First-principles data

CoRh₂Te₄, (001) film, about 12 Å thick, orientation given in the ordered crystal's axes, with selenium in place of the outermost tellurium
functional: PBEsol
work function: 4.93 eV